Computed values

compound, system, method, remark, "W 4f7/2 BE (vs. EF, one-point calibration to experiment) [eV]"
bare Ru(0001), "W atom (in F5W; bonded to 5 F, and to Ru of the surface) of the adsorbed product of the step WF6 → WF5* + F*, coverage 0.99 per nm²", RPBE ΔSCF on r2SCAN+rVV10 geometries, "its lab check passed, but had no case like this; its calibration, in a metal, may not carry over; the product may have lower forms; less sure for a transition metal in a compound", 33.54